First-principles data

Ga6IrY2 (#12)
functional: DFT-r2SCAN
Ir-site Vzz: 8.13 ×10²¹ V/m²
electric field gradient asymmetry η at the iridium nucleus: 0.01
Ir quadrupolar coupling constant CQ (absolute value): 160 MHz
maximum iridium nuclear quadrupole resonance (NQR) frequency: 80.2 MHz